Computed values

DFT (LDA) run on Ba2BiSbO6 (C2/m), (010) surface, 6.0 Å film finished: electron affinity (EA) = 2.87 eV
DFT-PBEsol run on Zr3AlS (Cmcm), neutral S-on-Al antisite, 30-atom cell finished: electronic density of states near the Fermi level (within about 0.4 eV) = 0.646 states/eV per atom
DD-RSH-CAM run on barium hafnium selenide Ba₂HfSe₄ (P2₁/m, monoclinic) finished: theoretical largest Eg near the Fermi energy = 3.703 eV, theoretical electronic gap between occupied and empty levels = 3.703 eV
r²SCAN+rVV10 run on yttrium lutetium sulfide YLuS₃ (Cmcm, orthorhombic) finished: atomic volume = 21.7 Å3/atom
SevenNet-0 (machine-learned potential) run on KAsSeO₆ (112̄0) (P312, trigonal), film thickness 9.7 Å finished: surface energy per unit area = 0.38 J/m^2
DFT-HSE06 run on Pd6AuIn8 (R-3), (10-11) surface, 12.5 Å film finished: work function Φ = 4.30 eV
DFT-r2SCAN run on mercury zinc selenide Hg₂Zn₃Se₅ (Imm2, orthorhombic), (1 0 0) surface plane, film thickness 8.2 Å finished: ionisation energy = 5.82 eV
DFT-r2SCAN run on TiCo2Al (Imm2), (100) surface, 4.6 Å film (remark: doubtful) finished: work function Φ = 3.99 eV